Calculated properties

Al1 Ga3 N2 Sb2 (Cmm2, #35) (using the Ga3AlN2As2 cell parameters) was studied in revTPSS, where its density of states N(E) averaged over approximately EF ± 0.2 eV equals 0.321 states/eV per atom.